Computed values

r2SCAN+rVV10 run on tetragonal ordered Mg0.4Hg0.2Cd0.4Se (#119) finished: binding energy of a hydrogen-like donor = 18.0 meV, orbital radius of a hydrogen-like donor = 37.7 Å, static permittivity that screens a point charge = 10.7
RPBE run on rhombohedral Pd3Se2 (#155), (10-11) face (remark: on (10−11), next to Pd and Se) finished: barrier to splitting gaseous O2 in RPBE = 1.18 eV, transition-state energy for splitting O2 in RPBE = 1.18 eV, energy of O2's fragments side by side in RPBE = 0.37 eV
r2SCAN+rVV10 run on spinel cobalt(II,III) oxide finished: density = 6.19 g/cm³, cohesive energy = 5.18 eV/atom; vs lab value: density 6.07 g/cm³ (spinel), cohesive energy 3162 kJ/mol (298 K)
r2SCAN+rVV10 run on orthorhombic Sc3SbTe2 (#71) finished: elongation of the equilibrium shape = 1, flatness of the equilibrium shape = 1.02, mean surface energy of the equilibrium shape = 0.60 J/m², formation energy of a 5 nm particle = -1.130 eV per atom, sphericity of the equilibrium shape = 0.82